We ran a mean-field microkinetic model on r2SCAN+rVV10//rev-vdW-DF2 (worse than guessing on published processes) on the Ru(butadiene)(ethylbenzene)/O2 thermal ALD process for Ru on Ru(10-11) (doses: 10 Pa for 2 s then 100 Pa for 10 s, with 5 s purges, PhEt: ethylbenzene) (remark: this model missed its lab check; the precursor already loosens a ligand as it lands; the model has no sink for the precursor's carbon, so any that stays limits growth; no sign that the precursor is stable; saturation is unsure, as dense layers rebuild the surface) and found that its upper bound of the ALD temperature window, 50–400 °C scan is 400 °C.